Calculated properties

compound	theory	remark	threshold voltage shift [V]	extra thickness [angstrom]	energy difference ΔE per cation relative to the parent oxide crystal [eV]
amorphous SiO2/largely crystalline HfO2 with an oxide layer whose cations are 75% B and 25% Li	r²SCAN	a learned potential made the glass	-0.619	1.852	-0.177
amorphous SiO2/largely crystalline HfO2 with an oxide layer whose cations are 75% Pr and 25% Gd	r²SCAN	a learned potential made the glass	-0.551	2.752	-0.418